Computed values

| formula | space group | case | theory | remark | result |
|---|---|---|---|---|---|
| GeSi$_{2}$ | C2/m, monoclinic | -1.5% biaxial strain in the (001) plane | GGA-PBEsol | doubtful: the gap is so narrow that the bands may be inverted | hole effective mass m$_{h}$* harmonically averaged over directions 0.171 m_0 |
| KCr3O8 | C2/m | +1% uniaxial strain along [001] | GGA-PBEsol | doubtful: the gap is so narrow that the bands may be inverted | hole effective mass m$_{h}$* harmonically averaged over directions 2.351 m_0 |
| MoW$_{3}$S$_{8}$ | Imm2, orthorhombic | -1% biaxial strain in the (010) plane | GFN1-xTB (tight binding) | - | hole effective mass m$_{h}$* harmonically averaged over directions 0.781 m_0; E$_{strain}$ 2.446 meV per atom; mean in-plane stress σ$_{∥}$ (positive = tensile) -2.334 GPa |
| Ge3HfO8 | Immm | +0.75% uniaxial strain along [010] | GGA-PBE | - | hole effective mass m$_{h}$* harmonically averaged over directions 1.643 m_0; E$_{strain}$ 0.550 meV per atom; uniaxial stress σ (positive in tension) 2.190 GPa |
| GeSiS$_{4}$ | I-4, tetragonal | +3.6% uniaxial strain along [110], other dimensions held | WC | doubtful | hole effective mass m$_{h}$* harmonically averaged over directions 1.218 m_0 |
| Zn$_{2}$SnGeO$_{6}$ | R3, rhombohedral | -0.8% biaxial strain in the (0001) plane | GGA-PBEsol | - | hole effective mass m$_{h}$* harmonically averaged over directions 2.149 m_0; E$_{strain}$ 1.837 meV per atom; mean in-plane stress σ$_{∥}$ (positive = tensile) -3.252 GPa |
| cubic perovskite AlBiO$_{3}$ | Pm-3m, cubic | - | GGA-PBE | doubtful | hole effective mass m$_{h}$* harmonically averaged over directions 1.258 m_0 |
| Mg$_{4}$TeSe$_{3}$ | P-43m, cubic | - | r²SCAN | - | hole effective mass m$_{h}$* harmonically averaged over directions 0.534 m_0 |